formula  symmetry  case  method  remark  result
AcHO  R-3m  -  r2SCAN+D4  -  enthalpy of formation -2.39 eV per atom
Rb3YP2  Ibam  -  r2SCAN, averaged at 300 K  -  ⟨m_h*⟩ 1.02 m_e
Ba16Re6O37  C2/m  -  DFT-r2SCAN  -  smallest vertical gap to the next band up among states near the conduction band edge 0.20 eV; minimum energy spacing between the highest and second-highest valence bands near the band edge 0.10 eV; absolute CBM offset between spin channels 0.00 eV; abs(E_v↑ − E_v↓) 0.00 eV; mean effective mass m* of the heavier charge carrier 1.58 m_e
Heusler LuNi2Sn  Fm-3m  -  r2SCAN, for the best-conducting or the mean polarisation  -  lowest plasmon energy for the most conductive or the average polarisation 14.86 eV
γ-TiH  P42/mmc  -  isotropic Eliashberg theory in r2SCAN  -  isotropic Eliashberg T_c 0.0 K
LiAgIn2  Fm-3m  -  DFT-r2SCAN  -  D_calc 7.24 g/cm³; decomposition energy (negative if stable) 40 meV/atom; cohesive energy 2.50 eV per atom; Fermi-level density of states 0.28 per eV per atom
Gd2NiCoO6  R-3  -  r2SCAN+U  the magnetic order is undecided  highest magnetic moment on any atom 6.86 μB; J_s 1.84 T; energetic preference for ferromagnetism over the lowest-lying alternative ordering 1 meV per magnetic atom
RhTe3  Pnma  -  r2SCAN+D4  -  magnetization M 0.00 Bohr magnetons per atom
Ca4BiO(BO3)3  Cm  -  DD-r2SCANH with spin-orbit coupling  -  bandgap difference (lowest direct − fundamental, DD-r2SCANH) 0.68 eV
TlMg2SbTe4  R-3m  -  DFT-r2SCAN  -  ε_∞ 15.52
YSeF (yttrium selenide fluoride)  P4/nmm  temperature: 300  Boltzmann equation in PET-MAD, on a structure that the potential relaxed and DFT didn't  -  proportion of lattice thermal conductivity due to interband phonon tunnelling at 300 K (Boltzmann transport, machine-learned interatomic potential) 7 %; relative contribution of four-phonon processes to the scattering of heat-carrying modes at 300 K, from the Boltzmann transport equation with a machine-learned potential 7 %; Λ at κ_cum/κ_L = 0.5 (MLP-based phonon BTE, 300 K) 7.6 nm
Ti2Nb2CuGe  F222  -  DFT-PBEsol  -  Allen–Dynes logarithmic average frequency 17.8 meV; intrinsic London penetration depth 88 nm; ξ_0 (clean limit) 80 nm; superconducting gap variation over the Fermi surface 35 %; electron–phonon coupling constant times mean square phonon energy 232 meV²